Calculated properties

compound & space group & functional & result \\
\hline
Mg5SeS4 & R-3m & a calculation of effective masses (r²SCAN on HSE06's structure, without spin-orbit coupling) & energy of the lowest opposite-spin conduction state above the conduction band minimum 0.00 eV; energy separation to the next conduction band at the CBM 1.14 eV; minimum splitting between the top two valence bands near the VBM 0.00 eV; hole effective mass in the lightest direction 0.74 m_0; magnitude of the exchange splitting of the valence band edge 0.00 eV; separation ΔE between the top valence band and the next lower band at the hole band edge 0.00 eV \\
Al$_2$GaN$_3$ & Cm & a calculation of effective masses (r²SCAN on HSE06's structure, without spin-orbit coupling) & energy of the lowest opposite-spin conduction state above the conduction band minimum 0.00 eV; energy separation to the next conduction band at the CBM 1.90 eV; minimum splitting between the top two valence bands near the VBM 0.00 eV; hole effective mass in the lightest direction 1.49 m_0; maximum eigenvalue of the hole effective-mass tensor 3.04 m_0; magnitude of the exchange splitting of the valence band edge 0.00 eV \\
S$_2$TeZn$_3$ & Cc & a calculation of effective masses (r²SCAN on HSE06's structure, without spin-orbit coupling) & energy of the lowest opposite-spin conduction state above the conduction band minimum 0.00 eV; energy separation to the next conduction band at the CBM 0.93 eV; minimum splitting between the top two valence bands near the VBM 0.09 eV; hole effective mass in the lightest direction 0.28 m_0; maximum eigenvalue of the hole effective-mass tensor 2.27 m_0; magnitude of the exchange splitting of the valence band edge 0.00 eV \\
wurtz-stannite CdLi$_2$S$_4$Sn & - & a calculation of effective masses (r²SCAN on HSE06+D3's structure, without spin-orbit coupling) & energy of the lowest opposite-spin conduction state above the conduction band minimum 0.00 eV; energy separation to the next conduction band at the CBM 0.61 eV; minimum splitting between the top two valence bands near the VBM 0.00 eV; hole effective mass in the lightest direction 1.67 m_0; maximum eigenvalue of the hole effective-mass tensor 1.84 m_0; magnitude of the exchange splitting of the valence band edge 0.00 eV \\